Simulation summary

ZnAl in Cm
functional: DFT (PBEsol)
density of states within about 0.2 eV of the Fermi energy: 0.315 states/eV per atom

MoFe2B4 in #71, -0.5% uniaxial deformation along [010]
functional: DFT-LDA
density of states within about 0.2 eV of the Fermi energy: 0.595 states/eV per atom
DOS spin polarization near EF: -56.27 %
largest single-site spin moment (m_max): 0.649 Bohr magnetons

Ga4Se3Te3 in P2/m, on the lattice of Al4Se3Te3
functional: PBE+D3(BJ)
density of states within about 0.2 eV of the Fermi energy: 0.334 states/eV per atom

EuSrTi2O6 in #121, ε_biax = +2% in the (100) plane
functional: DFT (PBEsol)
remark: doubtful
density of states within about 0.2 eV of the Fermi energy: 0.603 states/eV per atom
DOS spin polarization near EF: 68.48 %

PbBi2SnO6 in #123
functional: DFT (r2SCAN)
density of states within about 0.2 eV of the Fermi energy: 0.150 states/eV per atom

RuCo3Si4 in #146, +1% uniaxial deformation along [1-100]
functional: DFT (PBEsol)
density of states within about 0.2 eV of the Fermi energy: 0.612 states/eV per atom
DOS spin polarization near EF: -37.42 %
largest single-site spin moment (m_max): 0.247 Bohr magnetons
E_strain: 0.989 meV/atom
tension-positive uniaxial stress: 2.747 GPa

KNaPbN2 in #115
functional: DFT (PBEsol)
remark: doubtful
density of states within about 0.2 eV of the Fermi energy: 0.140 states/eV per atom

Ti2CSi in R-3m
functional: DFT (PBE)
density of states within about 0.2 eV of the Fermi energy: 0.464 states/eV per atom
mean magnitude of the group velocity on the Fermi surface: 4.081 10⁵ m/s

ordered FeSe0.25Te0.75 in #99, -3% uniaxial deformation along [100]
functional: PBE+D3(BJ)
density of states within about 0.2 eV of the Fermi energy: 0.654 states/eV per atom
DOS spin polarization near EF: 18.54 %
largest single-site spin moment (m_max): 2.056 Bohr magnetons
E_strain: 3.155 meV/atom
tension-positive uniaxial stress: -1.666 GPa

fcc Fe in Fm-3m
functional: DFT (r2SCAN)
density of states within about 0.2 eV of the Fermi energy: 0.782 states/eV per atom
mean magnitude of the group velocity on the Fermi surface: 4.281 10⁵ m/s
DOS spin polarization near EF: -66.86 %
largest single-site spin moment (m_max): 2.688 Bohr magnetons
observed: ordered moment 0.7 μB (fcc, for Fe, metastable fcc phase)

Ru2IrNi in #10, at p = 5 GPa
functional: DFT (PBE)
density of states within about 0.2 eV of the Fermi energy: 1.196 states/eV per atom
mean magnitude of the group velocity on the Fermi surface: 3.956 10⁵ m/s

AuIn2Sb2 in P-1, -1.5% biaxial strain in the (001) plane
functional: WC
density of states within about 0.2 eV of the Fermi energy: 0.383 states/eV per atom

PtNi3 in Cmmm
functional: DFT (PBE)
density of states within about 0.2 eV of the Fermi energy: 1.579 states/eV per atom
mean magnitude of the group velocity on the Fermi surface: 2.420 10⁵ m/s
DOS spin polarization near EF: -71.54 %
largest single-site spin moment (m_max): 0.821 Bohr magnetons

Hf3NbN4 in Cmmm
functional: revPBE
density of states within about 0.2 eV of the Fermi energy: 0.361 states/eV per atom

PbGeCS in #160
functional: rev-vdW-DF2
density of states within about 0.2 eV of the Fermi energy: 0.495 states/eV per atom
mean magnitude of the group velocity on the Fermi surface: 5.313 10⁵ m/s

CrMoO6 in #123
functional: DFT (r2SCAN)
density of states within about 0.2 eV of the Fermi energy: 0.431 states/eV per atom

ordered Sn0.25Si0.25Ge0.5 in #160
functional: DFT (PBEsol)
density of states within about 0.2 eV of the Fermi energy: 0.058 states/eV per atom

Ni2In3 in P-3m1
functional: AM05
density of states within about 0.2 eV of the Fermi energy: 0.367 states/eV per atom

rutile NbO2, at p = 6 GPa
functional: DFT (r2SCAN)
density of states within about 0.2 eV of the Fermi energy: 0.446 states/eV per atom
enthalpy difference with respect to the cubic fluorite structure: -149.9 meV/atom

ZnO in #129
functional: DFT-LDA
remark: doubtful
density of states within about 0.2 eV of the Fermi energy: 0.055 states/eV per atom

Au4CuIn2Sn in #25
functional: DFT (r2SCAN)
remark: doubtful: the k-mesh, or the interpolation on it, may be too coarse
density of states within about 0.2 eV of the Fermi energy: 0.328 states/eV per atom

ReMoSe4, sheet
functional: DFT (r2SCAN)
density of states within about 0.2 eV of the Fermi energy: 0.504 states/eV per atom

RuCo5Ni in Cm, -2.4% uniaxial strain along [010]
functional: DFT (PBE)
density of states within about 0.2 eV of the Fermi energy: 1.389 states/eV per atom
DOS spin polarization near EF: -42.86 %
largest single-site spin moment (m_max): 1.796 Bohr magnetons
E_strain: 5.740 meV/atom
tension-positive uniaxial stress: -7.135 GPa

FePtB in #46
functional: DFT (PBEsol)
density of states within about 0.2 eV of the Fermi energy: 0.737 states/eV per atom
DOS spin polarization near EF: -46.41 %
largest single-site spin moment (m_max): 2.227 Bohr magnetons

Sn5Si2C3 in #8
functional: LAK
remark: doubtful
density of states within about 0.2 eV of the Fermi energy: 0.323 states/eV per atom

Zr2NC in #166
functional: PW91
density of states within about 0.2 eV of the Fermi energy: 0.251 states/eV per atom
mean magnitude of the group velocity on the Fermi surface: 8.141 10⁵ m/s

Zr2VRu3Si3 in #38, shear strain of +5.4% between the [100] and [010] directions
functional: TPSS
density of states within about 0.2 eV of the Fermi energy: 0.602 states/eV per atom
DOS spin polarization near EF: 23.96 %
largest single-site spin moment (m_max): 1.081 Bohr magnetons

VPtTe4 in #10
functional: r2SCAN+rVV10
density of states within about 0.2 eV of the Fermi energy: 0.416 states/eV per atom
DOS spin polarization near EF: 24.68 %
largest single-site spin moment (m_max): 1.845 Bohr magnetons

ZrTa3N4 in #166, at p = 2 GPa
functional: DFT (PBE)
density of states within about 0.2 eV of the Fermi energy: 0.410 states/eV per atom

HfZrTaSe6, nanosheet, under an in-plane biaxial strain of +1.5%
functional: DFT (PBE)
density of states within about 0.2 eV of the Fermi energy: 0.325 states/eV per atom

GeC in #187
functional: GFN1-xTB (tight binding)
density of states within about 0.2 eV of the Fermi energy: 0.514 states/eV per atom
mean magnitude of the group velocity on the Fermi surface: 6.728 10⁵ m/s
structural energy difference relative to the P63/mmc form: 1109 meV/atom

IrTe2 in #12
functional: DFT (PBE)
density of states within about 0.2 eV of the Fermi energy: 0.217 states/eV per atom